First-principles data

| Crystal | Space group | Method | Remark | CBM effective mass [m₀] |
|---|---|---|---|---|
| Sc₂Y₂GaN₅ | R3̄m | DFT (r2SCAN) | - | 0.31 |
| ZnHg₂S₂Se | Cmc2₁ | SOGGA11 | - | 0.10 |
| HgBe₂Te₃ | Imm2 | SG4 | doubtful | 0.43 |
| Ca₂PdH₄ | I4/mmm | DFT (r2SCAN) | - | 0.24 |